Calculated properties

r2SCAN meta-GGA gives AgTa(BO3)2 [R-3] a formation energy per atom of -2.4 eV atom⁻¹.

GGA-PBE gives Na2(OH)I [P21/m] a formation energy per atom of -1.3 eV atom⁻¹.

r2SCAN meta-GGA gives Nd3Ru4Os2P6 [I-4m2] a formation energy per atom of -1.0 eV atom⁻¹.

r2SCAN+U gives MnFeO4 [I41md] a formation energy per atom of -1.5 eV atom⁻¹.

r2SCAN meta-GGA predicts that ordered Na0.5Li0.5F [P-3m1] has a formation energy per atom of -3.0 eV atom⁻¹.

r2SCAN+U predicts that LiMg3MoO5 [P2] has a formation energy per atom of -2.6 eV atom⁻¹.

r2SCAN meta-GGA predicts that Ra2ZnWO6 [R-3m] has a formation energy per atom of -2.6 eV atom⁻¹.

HSEsol predicts that Sr3SbBr3 [I4132] has a formation energy per atom of -1.9 eV atom⁻¹.

r2SCAN meta-GGA predicts that Na2CrO2 [P21/m] has a formation energy per atom of -1.7 eV atom⁻¹.

r2SCAN meta-GGA predicts that Cs2ThBr6 [Fm-3m] has a formation energy per atom of -2.1 eV atom⁻¹.

r2SCAN+rVV10 predicts that CdZn2SnTe4 [R3m] has a formation energy per atom of -0.4 eV atom⁻¹.

GGA-PBE gives NdAgPb [P63mc] a formation energy per atom of -0.5 eV atom⁻¹.